First-principles data

hexagonal tantalum mononitride (TaN) (P-6m2, hexagonal), isolated [2-1-10] nanowire with a diameter of 1.56 nm, made, 52-atom Ta26N26 repeat unit, competing spin configuration, largest moment 0.52 μB, sum of moments 2.76 μB / r²SCAN (remark: magnetic here, unlike the bulk, perhaps spuriously) / ΔE per 52-atom cell with respect to the magnetic configuration with moments of up to 0.49 μB totalling 2.48 μB -0.003 eV